Calculated properties

MgZnO2 (space group Pm), +0.75% shear strain between [001] and [010] by PBEsol → nearest-neighbor distance averaged over all atoms 1.970 Å, shortest bond length from Zn to its first coordination sphere 1.969 Å, maximum first-shell Zn–neighbour separation r_max 1.987 Å
rhombohedral SbAs (space group R3m), +1.5% shear strain between [11-20] and [0001] by LDA → D(E) averaged from about 0.2 eV below to about 0.2 eV above EF 0.072 states/eV per atom, strain energy 0.848 meV atom⁻¹, shear stress τ 0.711 GPa